Crystal  Space group  Case  Functional  Result  measured
K<sub>3</sub>CoGe<sub>4</sub>  Pmmn  -  DFT (PBE)  largest spin moment on one atom 0.600 μB  -
MnZnSe<sub>2</sub>  P-3m1  -  hybrid DFT (HSE06)  largest spin moment on one atom 4.453 μB  -
ScMnWO<sub>6</sub>  C2/c  -  PBE+U  largest spin moment on one atom 3.840 μB  -
NaCdNi<sub>2</sub>F<sub>7</sub>  Imma  -  DFT (r2SCAN)  largest spin moment on one atom 1.760 μB  -
hercynite (iron(II) aluminate)  -  +1.5% biaxial strain in the (001) plane  DFT (PBEsol)  largest spin moment on one atom 3.459 μB; energy relative to the unstrained cell 2.896 meV/atom; mean in-plane stress, positive in tension 3.371 GPa  -
CaNi<sub>2</sub>O<sub>4</sub>  I4<sub>1</sub>/a  +2.4% biaxial strain in the (001) plane  DFT (PBEsol)  largest spin moment on one atom 0.653 μB; energy relative to the unstrained cell 7.006 meV/atom; mean in-plane stress, positive in tension 4.366 GPa  -
rhombohedral Fe<sub>2</sub>S<sub>3</sub>O<sub>12</sub>  -  -  DFT (PBEsol)  largest spin moment on one atom 4.048 μB  Fe2S3O12 (monoclinic, P21/c): ordered moment = 4.52 μB (for Fe, 4.2 K, both Fe sites constrained equal, powder neutron diffraction)
MnTi<sub>3</sub>O<sub>7</sub>  P2<sub>1</sub>/m  -  DFT (r2SCAN)  largest spin moment on one atom 4.540 μB  -